Calculated properties

AgAlGeS4 (I-4), holes by r²SCAN + spin-orbit coupling -> thermopower S with 1e+18 carriers/cm³ at 600 K 763 μV/K, thermopower S with 1e+19 carriers/cm³ at 600 K 564 μV/K, thermopower S with 1e+20 carriers/cm³ at 600 K 367 μV/K, thermopower S with 1e+21 carriers/cm³ at 600 K 178 μV/K
BaGdCuSe₃ (Cmcm) by r²SCAN+rVV10 and PBEsol -> low-frequency dielectric constant 16